DFT results

Q: What does LAK on r²SCAN geometries give for an In atom (with a share of the trapped electrons; neighbours O at 2.14, 2.19, 2.26 and 2.43 Å; nearest metal Ga at 2.67 Å; 2.54 Å from the defect) at interstitial H (charge -1; as a hydroxyl; nearest metals Ga at 2.4 Å, In at 2.5 Å, Zn at 2.6 Å, In at 2.6 Å and Ga at 3.5 Å) in non-crystalline InGaZnO4 formed by cooling at 3 kelvin per picosecond (remark: such values missed their lab check, which had only other elements; a learned potential made the glass; metals trap two of the electrons, and in HSE06 such forms are almost never as stable as charge +1; includes a lasting rearrangement of the glass)?
A: The C_Q (e²qQ/h) of ¹¹⁵In is -361 MHz and the quadrupolar asymmetry is 0.51.

Q: What does r²SCAN+rVV10//rev-vdW-DF2 give for the reaction Ru(CH2CHCH2)2* + O* → Ru(CH2CHCH2)* + CH2CHCH2O* on the Ru(0001) surface (remark: this method puts whole depositions too far uphill)?
A: The reaction energy at infinite separation of the adsorbed species is 1.01 eV.

Q: What does transition-state theory on r²SCAN+rVV10 give for HfCl4 adsorbed on α-cristobalite SiO2(101) with 4.9 Si-H per nm² (1.63 nm² cell, gas at 10 Pa) (remark: not checked against measurements)?
A: The base-10 logarithm of the equilibrium fractional coverage of the intact adsorbate at 250 °C, without reactions is -9.5.

Q: What does DD-PBE0 on HSE06 geometries give for a vacancy of Zn next to interstitial H in wurtzite ZnO (P63mc) (charge +1, spin 1, about Cs symmetry, nucleus: O with 4 Zn at 1.95 to 1.98 Å, 3.04 Å from the atom with the most spin, mean of 2 alike)?
A: The isotropic ¹⁷O hyperfine constant A_iso is -1.76 MHz, the ¹⁷O dipolar hyperfine coupling T (A∥ = a_iso + 2T) is -3.16 MHz, the ¹⁷O NQCC is -0.71 MHz and the Voronoi atomic spin population ρ is 0.034 electrons.